DFT results

| formula | space group | case | method | remark | result |
|---|---|---|---|---|---|
| 4H-SiC | P63mc | boron at an interstitial site, ground-state structure at each charge state q | HSE06 hybrid DFT | not checked against measurements | V_rel (q = +1, EF = VBM) 2.5 Å³; charge-state +1 relaxation volume, Fermi level pinned to the conduction band edge 2.9 Å³; strain derivative of the defect formation energy, dE_f/dε, for biaxial tension in the (001) plane, q = +1, EF at the VBM 2 meV/%; dE^f/dε under [100] uniaxial tension, charge state +1, EF = EV 1 meV/% |
| orthorhombic IrNbSi | Pnma | at the r2SCAN equilibrium geometry, lattice constants ordered b < a < c | HSE06 hybrid DFT | - | (ρ₀λ)_a, constant mean free path 56.2 ×10⁻¹⁶ Ω m²; (ρ₀λ)_b, constant mean free path 41.1 ×10⁻¹⁶ Ω m²; ρ₀λ product along c (constant mean free path approximation) 60.3 ×10⁻¹⁶ Ω m²; resistivity scaling figure of merit ρλ (constant-λ approximation, from orientation-averaged σ) 51.1 ×10⁻¹⁶ Ω m² |
| MoO2I* → MoOI* + O* on Mo(110) | - | - | harmonic transition-state theory on RPBE//rev-vdW-DF2 | a bond is so stretched that an adsorbate may be little more than its pieces; the saddle has no imaginary mode on a rigid slab; an earlier saddle may be higher | log₁₀ of the forward rate constant kf (s⁻¹) at 200 °C 10.6; log₁₀ of the forward rate constant kf (s⁻¹) at 300 °C 11.0; log₁₀ of the forward rate constant kf (s⁻¹) at 400 °C 11.3 |
| the aqueous cleavage of the Si-N bond of SiF3-NH2 (a cluster model of silicon nitride) by F⁻ | - | 3 further explicit waters, etchant at 1 mol/L, associative path | ωB97M-V/SMD//B3LYP-D4 | this method missed its lab check | electronic energy of the fourth transition structure (breaking of the Si–N bond) measured from the reactants at infinite separation -107.8 kJ/mol; ΔEel(separated reactants → product complex) -145.5 kJ/mol |
| In-Ga-Zn oxide (amorphous, 4:2:3 metal atomic ratio) | - | O atom (bonded to 2 In, 1 Ga and 1 Zn; to 2 In and 1 Ga without the defect; 3.83 Å from the defect) at interstitial H (charge +1; as a hydroxyl; nearest metals Zn at 2.3 Å, In at 2.4 Å, Ga at 2.5 Å, Zn at 2.7 Å and In at 3.0 Å) | r2SCAN meta-GGA | not checked against measurements; a learned potential made the glass; includes a lasting rearrangement of the glass; without the cell's charged background, about 0.2 eV higher per unit of positive charge; with the core hole its sign may differ | O 1s binding energy shift in the initial-state approximation, relative to the O mean in the pristine film 0.46 eV; initial-state oxygen 1s core-electron binding energy minus that of the same atom without the defect 0.76 eV |
| F adatom on Si-terminated TaSi2(10-12) | - | - | detailed balance with unit sticking on rev-vdW-DF2 | this method missed its lab check on binding energies | lg(k_des/s⁻¹) at T = 200 °C -39.2; lg(k_des/s⁻¹) at T = 300 °C -29.8; lg(k_des/s⁻¹) at T = 400 °C -23.3 |
| gas-phase dissociative electron attachment e⁻ + Mo(NtBu)2Br → Mo(NtBu)2 + Br⁻ | - | - | r2SCAN-D4//ωB97X-D3(BJ) | not checked against measurements; a ground state's spin is unsure | thermodynamic threshold energy at 0 K 0.91 eV |
| polar orthorhombic (Pca21) Hf0.5Zr0.5O2 with Cd on 6.25% of the cation sites and compensating vacancies on 3.12% of the O sites | - | fully relaxed, single Hf15Zr15Cd2O62 SQS | DFT (PBEsol) | not checked against measurements | isotropic aggregate bulk modulus, (KV + KR)/2 202 GPa; isotropic aggregate shear modulus, (GV + GR)/2 93 GPa |
| the gas-phase dissociative electron attachment e⁻ + Si(iPr)Cl3 → Si(iPr)Cl2 + Cl⁻ | - | - | B2GP-PLYP-D3(BJ)//ωB97X-D3(BJ) | not checked against measurements | thermodynamic threshold energy at 0 K 1.23 eV |
| one Ar atom on free-standing monolayer h-BN with a single N vacancy | - | the relaxed defect's two sides differ, and one is called the upper | transition-state theory on r2SCAN+rVV10 | not checked against measurements; rough, by a factor of ten or more; no tunnelling | base-10 logarithm of the membrane-crossing rate per opening in s⁻¹ from the gas phase at 1 bar and 25 °C -138.0; log10(A/s⁻¹) for barrier crossing through the sheet, per pore, from the gas at 1 bar and 25 °C 5.4; base-10 logarithm of the membrane-crossing rate per opening in s⁻¹ from the gas phase at 1 bar and 400 °C -57.9; log10(A/s⁻¹) for barrier crossing through the sheet, per pore, from the gas at 1 bar and 400 °C 5.6 |
| HfO2 (amorphous, 6.7 surface F per nm²) | - | surface Hf atom (bonded to 3 O and 3 F, and to O of the adsorbate; 2.5 Å below the adsorbate-free surface's top heavy atom) beside reacted acetic acid (split into C2H3O2 (on Hf) and H (on O)), adsorbed at an areal density of 0.84/nm² | PBEsol ΔSCF on r2SCAN+rVV10 geometries | its lab check passed, but had no case like this; one small patch, and a learned potential made the glass; the surface is metastable, as it has a lower form; its calibration, in a metal, may not carry over; other products may be lower; less sure for a transition metal in a compound | Hf 4f7/2 core-electron binding energy (CEBE) from the adsorbate-free substrate's vacuum level on a scale anchored to one measured line 22.48 eV |
| CH3CH(a) → CH2CH(a) + H(a) on the Al-terminated (110) face of Al3Ta | - | - | r2SCAN+rVV10//rev-vdW-DF2 | not checked against measurements | reaction energy relative to isolated adsorbed species, without coadsorbate interactions 0.72 eV |
| monoclinic P21/c HfO2 co-doped with La (6.25%) and Ta (6.25%) on the cation sublattice | - | epitaxially strained to the (001) plane of the polar phase at -2% biaxial strain, in its own lowest-energy orientation, single Hf28La2Ta2O64 SQS | DFT (PBEsol) | not checked against measurements | smallest pseudocubic lattice constant 4.955 Å; intermediate edge length of the pseudocubic cell 5.146 Å; max(apc, bpc, cpc) 5.392 Å |
| Ga2O3 in the amorphous state | - | O atom (neighbours Ga at 1.82 Å (which has 3 O), Ga at 1.87 Å (5 O), Ga at 1.89 Å (5 O); 3.2 Å from the defect) at an O vacancy (charge +1; the missing O was bonded to 3 Ga; nearest metals Ga at 1.8 Å, Ga at 1.9 Å, Ga at 2.2 Å, Ga at 3.4 Å and Ga at 3.5 Å) | LAK on r2SCAN geometries | a learned potential made the glass; this form is never the stable one in HSE06 | s-channel spin population in the atom's projector augmented-wave sphere 0.005 electrons; p component of the local spin magnetization in the PAW sphere 0.041 electrons |
| hydrogen-free silicon oxycarbide glass with 9 atomic percent carbon (simulated as Si42C10O64) | - | one CH4 molecule, at the minimum-energy site of one simulation cell, centre 3.34 Å from the closest atom of the guest-free glass, closest contact H···O = 2.77 Å | PBE0-D3(BJ) on r2SCAN+rVV10 geometries | not checked against measurements; the glass is a bond-switching model | energy of solution from the gas phase (negative if energetically favourable) -0.36 eV |
| a-InGaZnO4 at a low density of 5.24 g/cm³ | - | In atom (with a share of the trapped electrons; neighbours O at 2.20 and 2.57 Å; nearest metal In at 3.46 Å; 2.91 Å from the defect) at interstitial H (charge -1; as a hydroxyl; nearest metals Zn at 2.4 Å, Zn at 2.4 Å, Ga at 2.6 Å, In at 2.9 Å and In at 3.5 Å) | LAK on r2SCAN geometries | such values missed their lab check, which had only other elements; a learned potential made the glass; it may ionize in a larger cell; metals trap two of the electrons, and in HSE06 such forms are almost never as stable as charge +1 | nuclear quadrupole interaction constant C_Q(¹¹⁵In) -348 MHz; electric field gradient asymmetry parameter 0.26 |
| polar orthorhombic (Pca21) ZrO2 with Mn on 6.25% of the cation sites and compensating vacancies on 3.12% of the O sites | - | unstressed, one Zr30Mn2O62 SQS, uniform polarization inversion, SA-type oxygen displacement across the cation planes, Pbcm structure on the path | r2SCAN+rVV10 | not checked against measurements | ΔEsw (switching barrier) 121.4 meV per formula unit; ΔE between final and initial polarization states, E_final − E_initial, with dopants kept on their original sites 0.1 meV per formula unit; half the switched polarization along c 63.8 μC/cm2 |
| free-standing wz-ZnO(10-10) (bulk space group P6_3mc, thickness of 6 cation layers) | - | 2×1 surface cell, no adsorbates | LDA on r2SCAN+rVV10 geometries | not checked against measurements | E_surf (mean of both faces) 1.1 J m⁻²; energy referenced to the bulk hexagonal wurtzite (P63mc) crystal 198.1 meV per cation; magnitude of the vacuum-level step across the film 0.01 eV |
| amorphous Al2O3 film surface carrying 7.2 fluorine atoms per nm² | - | reaction Al(acac)2* + F* + Sn(acac)2(g) → Al(acac)3* + SnF(acac)(g) at a top Al atom (originally bonded to 2 O and 2 F), periodic surface cell, 1.11 nm² in area | rev-vdW-DF2//r2SCAN+rVV10 | not checked against measurements; a state may be metastable; crowded by its periodic images; one patch of a glass that a learned potential made; the surface is metastable, as it has a lower form | reaction energy ΔE for taking up the ligand 0.14 eV |
| monoclinic ZrO2 | - | barium on the zirconium site, ground-state structure at each charge state q | HSE06 hybrid DFT | not checked against measurements | ΔE^f (q = -2, EF = Ev, hydrostatic, ΔV/V0 = -1.5%) 348 meV; ΔE^f (q = -2, EF = Ev, hydrostatic, ΔV/V0 = +1.5%) -381 meV; E_form(ε_biax = +2%) − E_form(ε_biax = 0), (001) plane, q = -2, EF = EV -818 meV; strain-induced shift in formation energy for charge state q = -2 with EF at the valence band maximum, uniaxial stress along [100], ε = -1% 169 meV; strain-induced shift in formation energy for charge state q = -2 with EF at the valence band maximum, uniaxial stress along [100], ε = +1% -184 meV |
| intrinsic stacking fault on (111) in a random diamond-cubic Si0.333Ge0.667 alloy | - | solute atoms not allowed to segregate | r2SCAN meta-GGA | - | out-of-plane expansion at the fault 0.038 Å |
| bare Pnma-NiSi(010) (shortest cell edge along b) | - | surface Ni atom (bonded to 4 Si, and to Cl of the adsorbate; 0.1 Å above the adsorbate-free surface's top heavy atom; one of 2 alike) beside intact adsorbed MoCl5, adsorbed at an areal density of 0.89/nm² | RPBE ΔSCF on r2SCAN+rVV10 geometries | its lab check passed, but had no case like this; the thin slab distorts; the surface is metastable, as it has a lower form; partly dissociated, with a bond stretched by over 18%; its calibration, in a metal, may not carry over; at best metastable, as a reacted form is lower | nickel 2p3/2 electron binding energy below the Fermi level after calibration against a single experimental peak 852.81 eV |
| triclinic ordered Hf0.5Zr0.5O2 | P-1 | carbon at an interstitial site, ordered phase of the alloy | G₀W₀@r2SCAN + r2SCAN relaxation energies | a lower state may be missing; an unsure finite-size correction; the host's gap may be too narrow; not converged with the cell's size; not checked against measurements | (4+/2+) CTL above the VBM 2.15 eV |
| a single Si adatom on TiN(111), with a full layer of NH in the places of the next N | - | - | transition-state theory on RPBE with r2SCAN+rVV10's prefactor | the same calculation in r2SCAN+rVV10 missed its lab check on barriers; an idealized termination | k_hop per path along the easiest direction (T = 25 °C) 2.2 s⁻¹; k_hop per path along the easiest direction (T = 100 °C) 740 s⁻¹; k_hop per path along the easiest direction (T = 250 °C) 560000 s⁻¹; k_hop per path along the easiest direction (T = 400 °C) 2.2e+07 s⁻¹ |